First-principles data

formula	symmetry	case	functional	remark	energy of formation [eV per atom]	measured
rutile SnO2	P42/mnm, no. 136	-	PBEsol	-	-1.54	formation enthalpy -138.8 kcal/mol (rutile)
fluorite SiO2	-	-	PBE+D3	doubtful: it includes the strain energy of another functional's geometry	-1.64	SiO2 (cristobalite): formation enthalpy -909.5 kJ/mol (298 K)
LiYAgP2	Pmmm, no. 47	-	PBEsol	-	-0.75	-
ZnSnO2	P4mm, no. 99	-	PBE	doubtful: it includes the strain energy of another functional's geometry	-1.06	-
Cr6IrPd	P-6m2	-	PBEsol	-	0.15	-
Sr2ZrTiO6	P4mm	-	PBE	-	-3.22	-
HfZrN2	P-6m2	P-6m2 order with 25% unlike pairs	PBEsol	-	-1.94	-
WZ AlAs	-	-	SCAN	-	-0.59	AlAs (F-43m): formation enthalpy -116.32 kJ/mol, or -0.60279 eV/atom (298.15 K)
r-BN	-	-	PBE	doubtful: it includes the strain energy of another functional's geometry	-1.27	formation enthalpy -247.6 kJ/mol, or -1.283 eV/atom (r-BN (rhombohedral), 298 K, derived from measured w-BN to r-BN transformation enthalpy, transformation enthalpy calorimetry)
HfSnO4	P-4m2, no. 115	-	PBE	-	-2.47	-
SrMgF4	P4/mmm, no. 123	-	WC	-	-3.56	-
TiHfCo2Si2	P21/m	-	PBEsol	doubtful: it includes the strain energy of another functional's geometry	-0.89	-
ScB3P4	Amm2, no. 38	-	rVV10	-	0.20	-
Mg3SiGe2N6	P31c	-	PET-OMat-S (machine-learned potential)	-	-0.58	-
ScCl2	Fm-3m, no. 225	-	rev-vdW-DF2	-	-1.81	-
ordered WS0.5Te1.5	P-3m1, no. 164	-	rev-vdW-DF2	-	-0.22	-